First-principles data

| Compound | Symmetry | System | Theory | Remark | Result |
|---|---|---|---|---|---|
| Ti4ZnAl11 | P4mm | - | optB86b-vdW | - | electronic density of states near the Fermi level (within about 0.4 eV) 0.371 states/eV per atom |
| BBa₂Pd₆Sb | C2/m, monoclinic | neutral Pd vacancy, 30-atom cell | HSE06 | doubtful: the average over energy may be far from the value at the Fermi level itself, and can even change the other way | electronic density of states near the Fermi level (within about 0.4 eV) 0.376 states/eV per atom |
| CoGaPdTi | I4̄m2, tetragonal | neutral Ti vacancy, 32-atom cell | r²SCAN-L | - | electronic density of states near the Fermi level (within about 0.4 eV) 0.528 states/eV per atom |
| C₃Hf₂Nb | P3̄m1, trigonal | Nb-site Sc, 1 in 4 | r²SCAN+rVV10+SOC | - | electronic density of states near the Fermi level (within about 0.4 eV) 0.186 states/eV per atom |
| CaNi4Ge6 | I-42m | - | HSE06 | - | electronic density of states near the Fermi level (within about 0.4 eV) 0.320 states/eV per atom |
| Cr₄V₃ | R3̄, rhombohedral | - | N12 | - | electronic density of states near the Fermi level (within about 0.4 eV) 0.906 states/eV per atom |
| Pd | Fm-3m | Zr substituting for Pd, 1 in 27 | r2SCAN | - | electronic density of states near the Fermi level (within about 0.4 eV) 1.417 states/eV per atom |
| GaNTi₂ MAX phase | - | Ti-site Nb, 1 in 16 | r²SCAN+SOC | - | electronic density of states near the Fermi level (within about 0.4 eV) 0.415 states/eV per atom |
| Ca₃In₃Zn₈ | C2/m, monoclinic | In-site Ga (8-fold site), 1 in 6 | MVS | - | electronic density of states near the Fermi level (within about 0.4 eV) 0.352 states/eV per atom |
| YbRh2 | Fd-3m | - | SCAN+rVV10 | 4f moments left out | electronic density of states near the Fermi level (within about 0.4 eV) 0.904 states/eV per atom; spin polarisation of the electronic states near the Fermi level -9.13 %; maximum spin magnetic moment on a single atom 0.143 μ_B |
| ClLa₅Sn₃ | P6₃/mcm, hexagonal | Cl-site C, 1 in 4 | r2SCAN | - | electronic density of states near the Fermi level (within about 0.4 eV) 0.645 states/eV per atom |
| ordered In₀.₆₂₅Ga₀.₃₇₅Te | I4/mmm, tetragonal | neutral In vacancy (site 2 of 2), 32-atom cell | r²SCAN+SOC | - | electronic density of states near the Fermi level (within about 0.4 eV) 0.372 states/eV per atom |
| ScMnS2 | P4/mmm | - | r2SCAN | - | electronic density of states near the Fermi level (within about 0.4 eV) 0.379 states/eV per atom; spin polarisation of the electronic states near the Fermi level -48.68 %; G_H 48.47 GPa; isotropic Young's modulus in the Voigt–Reuss–Hill (VRH) scheme 124.1 GPa; maximum spin magnetic moment on a single atom 4.283 μ_B; mixing energy relative to ScS and MnS in the Fm3̄m structure -8.759 meV per atom |
| Cu₄Ge₃InSr₂ | P4̄m2, tetragonal | neutral Cu vacancy (site 1 of 3), 30-atom cell | PBEsol | - | electronic density of states near the Fermi level (within about 0.4 eV) 0.454 states/eV per atom |
| Ca₂CuPt₃ | R3̄m, rhombohedral | neutral Cu vacancy, 24-atom cell | HSEsol | - | electronic density of states near the Fermi level (within about 0.4 eV) 0.401 states/eV per atom |
| Ag₂CCa₄N | Amm2, orthorhombic | - | r2SCAN | - | electronic density of states near the Fermi level (within about 0.4 eV) 0.361 states/eV per atom; mixing energy relative to Ca₂AgN and Ca₂AgC in the Cmcm structure 2.327 meV per atom |
| CaHf₂N₄Sc | Imma, orthorhombic | neutral Hf vacancy (site 2 of 2), 32-atom cell | HSE06 | - | electronic density of states near the Fermi level (within about 0.4 eV) 0.023 states/eV per atom |
| CGaNb₂ MAX phase | P6₃/mmc, hexagonal | Ga-site Fe, 12.5% Fe | HSE06 | - | electronic density of states near the Fermi level (within about 0.4 eV) 0.311 states/eV per atom; spin polarisation of the electronic states near the Fermi level 3.07 %; maximum spin magnetic moment on a single atom 3.343 μ_B |
| CoRhV₆ | Pm3̄, cubic | Co-site Ni, 1 in 4 | r2SCAN | - | electronic density of states near the Fermi level (within about 0.4 eV) 0.947 states/eV per atom |
| InMgNSc₂ | P4/mmm, tetragonal | neutral Mg-on-Sc antisite, 30-atom cell | r²SCAN+D3(BJ) | - | electronic density of states near the Fermi level (within about 0.4 eV) 0.246 states/eV per atom |
| Cu₅Ga₄Mg₂ | Fmmm, orthorhombic | - | r2SCAN | - | electronic density of states near the Fermi level (within about 0.4 eV) 0.256 states/eV per atom |
| C₆Ta₂V₃W | P1̄, triclinic | - | PBEsol | - | electronic density of states near the Fermi level (within about 0.4 eV) 0.463 states/eV per atom |
| BaCuIr | C2/m, monoclinic | Ba-site La, 1 in 12 | BEEF-vdW | - | electronic density of states near the Fermi level (within about 0.4 eV) 0.501 states/eV per atom |
| ordered Hf₀.₂₅Zr₀.₇₅Bi | Pmmn, orthorhombic | Bi-site Sn (site 1 of 3), 1 in 16 | HSE06 | - | electronic density of states near the Fermi level (within about 0.4 eV) 0.463 states/eV per atom |
| Al₂CoCu₂PtTa₂ | P4̄m2, tetragonal | - | HSE06 | - | electronic density of states near the Fermi level (within about 0.4 eV) 0.250 states/eV per atom |
| HfP₄V₆ | P6̄m2, hexagonal | neutral vanadium-on-P antisite (9-fold site), 33-atom cell | MS0 | doubtful: the average over energy may be far from the value at the Fermi level itself, and can even change the other way | electronic density of states near the Fermi level (within about 0.4 eV) 0.807 states/eV per atom |
| Ag₃Ga₃Mg | R3̄, rhombohedral | - | HSE06 | - | electronic density of states near the Fermi level (within about 0.4 eV) 0.205 states/eV per atom |
| Al₃CuGa₄La₂ | C222, orthorhombic | Ga-site Sn (site 2 of 3), 1 in 12 | BLYP | - | electronic density of states near the Fermi level (within about 0.4 eV) 0.357 states/eV per atom |
| Y3GeTe2 | C2/m | - | rev-vdW-DF2 | - | electronic density of states near the Fermi level (within about 0.4 eV) 0.333 states/eV per atom |
| CuNi₃SbSn₂ | Cm, monoclinic | neutral Cu vacancy, 35-atom cell | r2SCAN | - | electronic density of states near the Fermi level (within about 0.4 eV) 0.453 states/eV per atom |
| InRh₇ | Fm3̄m, cubic | In-site Cd, 1 in 4 | LDA | - | electronic density of states near the Fermi level (within about 0.4 eV) 1.139 states/eV per atom |
| RuSn₂ | I4/mcm, tetragonal | Ru-site Rh, 1 in 8 | PBEsol | - | electronic density of states near the Fermi level (within about 0.4 eV) 0.615 states/eV per atom |